DFT results

Q: What does PBE give for tetragonal AgCo2Ni (P4mm) (constrained to the FeCo2Ni lattice)?
A: The mean NN distance is 2.401 Å and the average nearest-neighbor distance at the 12-coordinate Ag site is 2.598 Å.

Q: What does CHGNet 0.3.0 (machine-learned potential) give for rhombohedral InBiNi2O6 (R3)?
A: The frequency of the lowest Γ-point optical mode (negative values denote imaginary frequencies) is 94.31 cm⁻¹.

Task: estimate the PBEsol result for Ni2MnGa (Fm-3m) (-1.5% uniaxial strain along [111]).
Answer: electronic DOS in a window of about ±0.2 eV centered on the Fermi energy 0.671 states/eV per atom, Fermi velocity averaged over the Fermi surface 4.226 10⁵ m/s, degree of spin polarisation around EF -32.23 %, maximum local spin moment 3.279 Bohr magnetons, strain energy 2.640 meV atom⁻¹ and uniaxial tensile stress (negative in compression) -4.902 GPa
When unstrained Ni2MnGa (L2_1, Fm-3m) is measured, the ordered moment is 2.74 μB (for Mn, extrapolated to 0 K, polarised neutron scattering).

Q: What does HSE06@PBE give for rhombohedral InGaSeTe (R3m)?
A: The calculated direct band gap is 0.867 eV.

Q: What does PET-OMAD-S (machine-learned potential) give for Sc5Al2P7 (C2/m) (-1% biaxial strain in the (010) plane)?
A: The strain energy is 2.878 meV atom⁻¹ and the mean biaxial stress (tension positive) is -2.676 GPa.

Task: estimate the PBEsol0 result for CoTa2O6 (P42/mnm) (spins ferromagnetic).
Answer: maximum local spin moment 2.722 Bohr magnetons

Q: What does PBE give for cubic MgO (Fm-3m)?
A: The maximum phonon frequency at Γ (simulation cell) is 551.4 cm⁻¹.

Q: What does r2SCAN give for monoclinic CdZn3Se2Te2 (Pm) (+2.4% isotropic strain within the (001) plane)?
A: The calculated bandgap is 1.07 eV.